First-principles data

PET-MAD-S 1.6 (machine-learned potential) gives TiSiO4 [Cmmm] (+1.5% biaxial strain in the (010) plane, other dimensions held) an energy relative to the unstrained structure of 9.731 meV atom⁻¹ and a mean in-plane stress σ_∥ (positive = tensile) of 11.06 GPa.